Calculated properties

Task: estimate the r2SCAN with HSE06 band edges result for Sn on Bi's site in Bi2ZnZrO6 in R3 (site 3a at 0 0 0.5, in the growth that favours it most).
Answer: formation energy with Fermi level at valence band top (charge +1) -0.98 eV, formation energy with Fermi level at valence band top (charge 0) 2.13 eV and formation energy with Fermi level at valence band top (charge -1) 4.12 eV

Task: estimate the r2SCAN+U result for the (010) surface of NbVO4 in C2/m (ending in NbVO4 over NbVO4).
Answer: outer atoms move out from slab middle (V) 0.01 Å and outer atoms move out from slab middle (Nb) -0.08 Å

Q: What does HSE06 hybrid DFT give for a missing La atom in ZrCuSiAs-type ZnLaAsO?
A: The transition level above valence band (0/-1) is 0.01 eV, the transition level below conduction band (0/-1) is 1.29 eV, the transition level above valence band (-1/-2) is 0.06 eV, the transition level below conduction band (-1/-2) is 1.25 eV, the transition level above valence band (-2/-3) is 0.14 eV and the transition level below conduction band (-2/-3) is 1.17 eV.

Q: What does r2SCAN meta-GGA give for one gold and one indium atom with their lattice sites swapped in InAuLa in #189 (charge: 0)?
A: The energy to exchange two nearby atoms is 0.86 eV.

Q: What does r2SCAN+rVV10 with HSE06 band edges give for a Li dopant on a Cd site in ordered Mg₀.₄Cd₀.₆Se in #119 (4e site (0, 0, 0.2)) (remark: further charges may be stable)?
A: The unpaired electrons (charge 0) is 1 and the unpaired electrons (charge -1) is 0.00.

Task: estimate the r2SCAN with HSE06 band edges result for a Mo dopant on a Ta site in Ni₃Ta₂S₈ in #55 (remark: further charges may be stable).
Answer: transition level above valence band (+1/0) 0.88 eV and transition level below conduction band (+1/0) 0.21 eV

Task: estimate the r2SCAN meta-GGA result for Chevrel-phase Mo₆TlS₈(101̄1) surface (Tl-terminated, with S beneath and, on the other side, S-terminated, with Mo beneath).
Answer: mean surface energy 0.36 J/m² and mean tensile surface stress averaged over directions 0.3 N/m

Q: What does r2SCAN with HSE06 band edges give for an Al dopant on a Ge site in orthorhombic Ag₈GeS₆ (under the most favorable growth conditions for the defect)?
A: The formation energy with Fermi level in mid gap is 0.16 eV.

Q: What does r2SCAN meta-GGA give for TiP-type ZrAs(101̄0) surface in #194 (terminated by As (out of Zr₂As), with 2 Zr (out of Zr₂As) and 2 As beneath)?
A: The tensile surface stress averaged over directions is 0.8 N/m.

Task: estimate the PBE0 result for a Sn dopant on a Ga site adjacent to a C dopant on an O site in beta-Ga₂O₃ in #12.
Answer: transition level above valence band (+1/-1) 3.56 eV

Q: What does r2SCAN+rVV10 give for In₄As₃Te(0 0 1) surface in #121 (terminated by 2 In, with 2 As beneath and, on the other side, AsTe-terminated, with 2 In beneath)?
A: The mean surface energy is 0.58 J/m² and the mean tensile surface stress averaged over directions is 1.8 N/m.

Task: estimate the r2SCAN meta-GGA result for interstitial N adjacent to an O dopant on a C site in 4H-SiC (remark: O_C–N_i(+1) can rearrange into a lower defect; O_C–N_i(0) can rearrange into a lower defect; O_C–N_i can rearrange into a lower defect).
Answer: transition level above valence band (+1/0) 1.53 eV